Q: What does PET-MAD-S 1.6 (machine-learned potential) give for antifluorite magnesium germanide [Fm-3m]?
A: The volume is 21.5 Å³/atom.

Q: What does r2SCAN give for Pt2Ge3SeTe4 [Imm2]?
A: The volume is 23.1 Å³/atom.

Task: estimate the MACE-MPA-0 (machine-learned potential) result for Co4Ni5 [I4/mmm].
Answer: volume 11.0 Å³/atom

Q: What does r2SCAN give for La2Ag3In [Cm]?
A: The volume is 25.3 Å³/atom.

Q: What does PET-OMat-S (machine-learned potential) give for CsAcSeTe [R3m] (-1.6% uniaxial strain along [0001])?
A: The volume is 42.7 Å³/atom.

Task: estimate the r2SCAN result for ordered CaHf0.5Zr0.5P2 [P2/m].
Answer: volume 21.1 Å³/atom

Task: estimate the r2SCAN+SOC result for YAu4CuGa2 [P4/mmm].
Answer: volume 17.6 Å³/atom

Q: What does r2SCAN+D3(BJ) give for CaO4 [P2/m]?
A: The volume is 12.5 Å³/atom.